DFT results

formula	symmetry	case	method	remark	result
CoFeTaTi	F$\bar{4}$3m	(110) slab, 4.2 Å slab	r2SCAN	doubtful	density of electronic states g(E) within roughly 0.2 eV on either side of the Fermi level 0.883 states/eV per atom; spin polarisation near the Fermi level -19.32 %; largest on-site spin moment 1.541 μ_B
Hf2AlN MAX phase	P63/mmc	(10-10) surface, 13.7 Å film	HSEsol	-	density of electronic states g(E) within roughly 0.2 eV on either side of the Fermi level 0.448 states/eV per atom
ZnPdBaSb$_2$	P4/nmm	(110) slab, 7.1 Å slab	r2SCAN	-	density of electronic states g(E) within roughly 0.2 eV on either side of the Fermi level 0.439 states/eV per atom
MoCo2	P63/mmc	(10-10) surface, 8.0 Å film	MS1	-	density of electronic states g(E) within roughly 0.2 eV on either side of the Fermi level 0.967 states/eV per atom; spin polarisation near the Fermi level -13.65 %; largest on-site spin moment 1.748 μ_B